a-InGaZnO4 (low density, 5.24 g/cc), O atom (bonded to 2 In and 1 Zn; to 2 In and 2 Zn without the defect; 3.72 Å from the defect) at an O vacancy holding two H (charge 0; as two H on metals; the missing O was bonded to 2 In and 2 Zn; nearest metals Zn at 2.1 Å, In at 2.2 Å, Zn at 2.6 Å, In at 3.2 Å and Ga at 3.4 Å)
functional: r2SCAN
remark: not checked against measurements; a learned potential made the glass; includes a lasting rearrangement of the glass; with the core hole its sign may differ
initial-state ΔBE(O 1s) vs. the O mean in the defect-free film: -0.04 eV
ΔEB(O 1s, initial state) with respect to the same site in the defect-free cell: -0.53 eV